Simulation summary

adsorbed NO on clean GaAs(110), molecular adsorbate, areal density 0.74 nm⁻² by r2SCAN+rVV10 → Bader charge on the adsorbate (net, positive for electron loss) -0.15 e, vacuum level shift ΔE_vac due to adsorption -0.06 eV, absolute value of the Hirshfeld magnetic moment on the adsorbate 0.90 μ_B
AlH(dmap) adsorbed on Al-terminated NiAl(100), dmap: 1-dimethylamino-2-propoxide by rev-vdW-DF2 → Bader charge on the adsorbate (net) -0.75 e, adsorbate-induced work function change, one adsorbate per 1.0 nm² -1.76 eV, highest unscaled harmonic adsorbate frequency ω_max 3035 cm^-1
adsorbed MoF5 on Mo(110) with preadsorbed Al at 14.3 atoms/nm², surface cell area 1.12 nm² by rev-vdW-DF2 (remark: an adsorbed state may be short-lived; it may split as it lands) → Bader charge on the adsorbate (net) -3.71 e, ΔΦ (after minus before adsorption) 0.09 eV, highest unscaled harmonic adsorbate frequency ω_max 412 cm^-1
CCHCO adsorbed on Pt(111) by rev-vdW-DF2 → Bader charge on the adsorbate (net) -0.23 e, adsorbate-induced work function change, one adsorbate per 1.29 nm² -0.07 eV, highest unscaled harmonic adsorbate frequency ω_max 3045 cm^-1
I/NiSi(111) (Ni/Si termination, Cl precoverage 6.9 nm⁻²), surface cell area 1.16 nm² by rev-vdW-DF2 → Bader charge on the adsorbate (net) -0.18 e, ΔΦ (after minus before adsorption) -0.13 eV, highest unscaled harmonic adsorbate frequency ω_max 124 cm^-1
MoO2Br2 adsorbed on Si-terminated tetragonal MoSi2(112) precovered with 6.5 Br per nm², 1.24 nm² cell by rev-vdW-DF2 (remark: the surface itself rearranges; it may split as it lands; the layer has a lower arrangement that the search missed) → Bader charge on the adsorbate (net) -2.46 e, ΔΦ (after minus before adsorption) -0.13 eV, highest unscaled harmonic adsorbate frequency ω_max 653 cm^-1
atomic I on Si-terminated Mo3Si(110) with 11.8 Si per nm² preadsorbed, surface cell area 1.35 nm² by rev-vdW-DF2 (remark: the surface itself rearranges) → Bader charge on the adsorbate (net) -0.43 e, ΔΦ (after minus before adsorption) 0.18 eV, highest unscaled harmonic adsorbate frequency ω_max 133 cm^-1
Ir(EtCp)(CO)2 adsorbed on Ir(111) precovered with 7.4 O per nm², surface cell area 1.61 nm² by rev-vdW-DF2 → Bader charge on the adsorbate (net) 0.11 e, ΔΦ (after minus before adsorption) -0.85 eV, highest unscaled harmonic adsorbate frequency ω_max 3081 cm^-1
CHC/NiSi2(111) (Si-terminated, Si precoverage 15.6 nm⁻²), surface cell area 1.15 nm² by rev-vdW-DF2 (remark: the surface itself rearranges; the layer rearranges into a lower form than its reference) → Bader charge on the adsorbate (net) -0.80 e, ΔΦ (after minus before adsorption) -0.46 eV, highest unscaled harmonic adsorbate frequency ω_max 3367 cm^-1
atomic H adsorbed on Ru/Si-terminated CsCl-type RuSi(110) precovered with 6.2 P per nm², surface cell area 0.97 nm² by rev-vdW-DF2 → Bader charge on the adsorbate (net) -0.13 e, ΔΦ (after minus before adsorption) -0.05 eV, highest unscaled harmonic adsorbate frequency ω_max 1868 cm^-1
CH3C(O)CHC(CH2)O adsorbed on Si-terminated IrSi(011) (axes b < a < c) precovered with 15.3 Si per nm², 1.57 nm² cell by rev-vdW-DF2 (remark: the surface itself rearranges; an adsorbed state may be short-lived; the layer is metastable) → Bader charge on the adsorbate (net) -2.77 e, ΔΦ (after minus before adsorption) -0.25 eV, highest unscaled harmonic adsorbate frequency ω_max 3056 cm^-1
Co(CH3N(CH2)CH2CH2N(CH3)CH3) adsorbed on Al/Co-terminated CoAl(110) precovered with 5.5 AlCl per nm², surface cell area 0.91 nm² by rev-vdW-DF2 (remark: an adsorbed state may be short-lived) → Bader charge on the adsorbate (net) -1.16 e, ΔΦ (after minus before adsorption) -0.87 eV, highest unscaled harmonic adsorbate frequency ω_max 3084 cm^-1
SiH2Cl2 adsorbed on Si(111) with monolayer OH termination of the top Si atoms, molecular adsorbate, areal density 0.87 nm⁻² by r2SCAN+rVV10 (remark: an idealized termination) → Bader charge on the adsorbate (net, positive for electron loss) 0.00 e, vacuum level shift ΔE_vac due to adsorption 0.43 eV
CHCHCCHCCHCH adsorbed on Al/Cu-terminated η2-CuAl(001) (axes b < c < a) by rev-vdW-DF2 → Bader charge on the adsorbate (net) -3.17 e, adsorbate-induced work function change, one adsorbate per 1.23 nm² -0.11 eV, highest unscaled harmonic adsorbate frequency ω_max 2988 cm^-1
CF4/Ti(0001), clean surface, molecular adsorbate, areal density 0.84 nm⁻² by r2SCAN+rVV10 (remark: the program warned about an electronic state; the slab's magnetism is unchecked; the slab's magnetism is probably much exaggerated; some Bader basins are ill defined) → Bader charge on the adsorbate (net, positive for electron loss) -0.06 e
Ta(HI)(NH)I4 adsorbed on N-terminated ε-TaN(10-11) by rev-vdW-DF2 (remark: some starts fell apart, so it may be short-lived) → Bader charge on the adsorbate (net) -1.16 e, adsorbate-induced work function change, one adsorbate per 1.12 nm² 0.09 eV, highest unscaled harmonic adsorbate frequency ω_max 2805 cm^-1
Ru(acac)2(CO)2 adsorbed on Ru(10-15) precovered with 5.9 Al per nm², 1.69 nm² cell, acac: acetylacetonate by rev-vdW-DF2 → Bader charge on the adsorbate (net) -3.96 e, ΔΦ (after minus before adsorption) -0.86 eV, highest unscaled harmonic adsorbate frequency ω_max 3102 cm^-1
chemisorbed I atom on cyclopentadienyl-modified Rh(111) (1.9 ligands/nm²), surface cell area 1.57 nm² by rev-vdW-DF2 → Bader charge on the adsorbate (net) -0.12 e, ΔΦ (after minus before adsorption) -0.04 eV, highest unscaled harmonic adsorbate frequency ω_max 117 cm^-1
SiH3 on δ-Ni2Si(100) in the b < a < c setting, Ni-terminated, precovered with CH2CHCH2 (2.9 nm⁻²), surface cell area 1.05 nm² by rev-vdW-DF2 (remark: the layer rearranges into a higher form than its reference, and a lower one may exist) → Bader charge on the adsorbate (net) 0.06 e, ΔΦ (after minus before adsorption) 0.06 eV, highest unscaled harmonic adsorbate frequency ω_max 2107 cm^-1
SiMe3(NMe2) adsorbed on Ge(111), with one H on each top Ge atom, molecular adsorbate, areal density 0.80 nm⁻² by r2SCAN+rVV10 → Bader charge on the adsorbate (net, positive for electron loss) 0.01 e, vacuum level shift ΔE_vac due to adsorption -0.25 eV
TaBr/Al3Ta(110) (Al-terminated, Al precoverage 6.5 nm⁻²), surface cell area 1.4 nm² by rev-vdW-DF2 → Bader charge on the adsorbate (net) -0.46 e, ΔΦ (after minus before adsorption) 0.25 eV, highest unscaled harmonic adsorbate frequency ω_max 234 cm^-1
CH2CC(ads) on RuAl(110) with Al/Ru termination by rev-vdW-DF2 → Bader charge on the adsorbate (net) -1.20 e, adsorbate-induced work function change, one adsorbate per 1.01 nm² -0.18 eV, highest unscaled harmonic adsorbate frequency ω_max 3077 cm^-1
BCl3 adsorbed on AlN(10-10) carrying a single OH on every top-layer Al and a single H on every top-layer N, molecular adsorbate, areal density 1.08 nm⁻² by r2SCAN+rVV10 (remark: the surface is metastable, as it has a lower form; a bond of the surface opens) → Bader charge on the adsorbate (net, positive for electron loss) 0.00 e, vacuum level shift ΔE_vac due to adsorption 1.28 eV
NH2/Ni(100), clean surface, molecular adsorbate, areal density 1.04 nm⁻² by r2SCAN+rVV10 → Bader charge on the adsorbate (net, positive for electron loss) -0.40 e, change in surface work function due to the adsorbate -0.40 eV, absolute value of the Hirshfeld magnetic moment on the adsorbate 0.05 μ_B